DFT results

monoclinic YInGa2N4 in P2/m by PBEsol -> density 7.265 g/cm³, mean distance to the nearest neighbour 2.160 Å, lattice constant a 5.440 Å, lattice constant b 3.239 Å, lattice constant c 5.457 Å, β of the conventional cell 108.4 °
rhombohedral Rh3Si2Se2 in R-3m by SevenNet-l3i5 (machine-learned potential) -> volume 15 Å³ per atom